Simulation summary

At the HSE12 level, Si₃CSn₂ [Imm2] shows a calculated energy gap of 0.0 eV.